DFT results

| Compound | Space group | System | Functional | Remark | Result |
|---|---|---|---|---|---|
| HCl adsorbed on bare W(110) | - | coverage 0.88 per nm², intact | RPA@PBEsol//r2SCAN+rVV10 | not checked against measurements; at best metastable, as a reacted form is lower in r2SCAN+rVV10 | adsorption energy, negative when adsorption is favourable -0.24 eV |
| CH2C/C54-TiSi2(111) (Si-terminated) | - | - | rev-vdW-DF2 | - | d(C_ads–Si_surf), shortest 1.85 Å; d(C_ads–Ti_surf), shortest 2.25 Å; C–C bond length in the adsorbate 1.39 Å; r(C–H) within the adsorbate 1.09 Å |
| alpha-Al2O3 | R-3c | Ir on Al's site, neutral, 1e20 defects/cm³ | r2SCAN + T-matrix and Boltzmann transport | this method missed its lab check | avg. phonon-defect relaxation rate 1/τ_def (f = 2 THz) 4.0 ns⁻¹; avg. phonon-defect relaxation rate 1/τ_def (f = 3 THz) 34 ns⁻¹; avg. phonon-defect relaxation rate 1/τ_def (f = 4 THz) 240 ns⁻¹; avg. phonon-defect relaxation rate 1/τ_def (f = 6 THz) 200 ns⁻¹; avg. phonon-defect relaxation rate 1/τ_def (f = 8 THz) 120 ns⁻¹; avg. phonon-defect relaxation rate 1/τ_def (f = 12 THz) 110 ns⁻¹ |
| TiBr4/AlH(CH3)2 thermal ALD process for TiAl on Al-terminated γ-TiAl(110) | - | doses: 10 Pa for 2 s then 100 Pa for 10 s, with 5 s purges | a mean-field microkinetic model on r2SCAN+rVV10//rev-vdW-DF2 (worse than guessing on published processes) | this model missed its lab check; some by-products' volatility is assumed; saturation is unsure, as dense layers rebuild the surface; the slab's lower magnetic state isn't used; self-limited growth, off the film's composition, with solid TiH2 favoured; the outcome rests on a by-product's vapour pressure, which is very unsure | net Al atom uptake per ALD cycle at 200 °C 1.5 atoms/nm²; net Ti atom uptake per ALD cycle at 200 °C 0.56 atoms/nm² |